AM05 run on ordered Rb₀.₂₅K₀.₇₅NaS (space group #107) finished: mixing energy relative to KNaS and RbNaS in the P4/nmm structure = 2.096 meV per atom